DFT results

monoclinic ordered Ga$_{0.5}$Al$_{0.5}$As in Cm (+2% biaxial strain in the (001) plane) was studied in r2SCAN, where its electron effective mass equals 0.11 m_0.

Within PBEsol, Sr2GaNbO6 in P4/mmm is found to have a ρ of 5.813 g/cm^3, an average nearest-neighbor distance of 2.096 Å, a length of lattice vector a of 3.951 Å, a cell parameter along the c axis of 7.940 Å and a Ga-site bond length averaged over the 6 nearest neighbours of 1.993 Å.